First-principles data

Calculations on a substrate-free ZrO2 film 6 cation layers thick, cut parallel to the (101) plane of the tetragonal P42/nmc crystal (indexed on a 3.6 × 3.6 × 5.2 Å cell, bare, doped with 1 Al for Zr and 1 interstitial H per 45 Å² cell, dopants in the middle layers) with PBEsol on r²SCAN+rVV10 geometries (remark: not checked against measurements; the doped film is only metastable) yield an Al solution energy with α-Al2O3 and H2O as reactants and monoclinic ZrO2 as product of 1.200 eV per Al and a magnitude of the change in the vacuum-level step ΔE_vac due to doping of 0.10 eV. With r²SCAN on r²SCAN+rVV10 geometries, we obtain for an unsupported 6-cation-layer HfO2 (001) slab cleaved from the monoclinic P21/c phase (2×1 cell, bare, doped with 2 Al for Hf and 1 O vacancy per 53 Å² cell, dopants in the second cation layer) (remark: not checked against measurements) an Al incorporation energy with corundum as the source and monoclinic HfO2 as the sink of 0.951 eV per Al and a Δ(E_vac,near − E_vac,far) on doping (faces near to and far from the dopants) of -0.10 eV.